DFT results

crystal & case & functional & remark & leading-edge position of the O K-edge XAS at σ$_{abs}$ = 0.25 Mb [eV] & E$_{centroid}$ (O K-edge XAS, 528–548 eV) [eV] & O K-edge XAS peak position (1st of 2 peaks) [eV] & absorption peak position E$_{peak}$ at the O K edge (peak 2 of 2) [eV] \\
\hline
InGaZnO$_4$ in the amorphous phase & O atom (neighbours Ga at 1.87 Å (which has 4 O), Ga at 1.96 Å (5 O), Ga at 2.02 Å (6 O), In at 2.21 Å (6 O)), quenched structure 4, no defects, broadening of 1 eV, energy axis shifted so the ZnO peak matches experiment & LAK with a full core hole on r2SCAN geometries & such values missed their lab check; a learned potential made the glass & 532.77 & 539.25 & 535.4 & 540.6 \\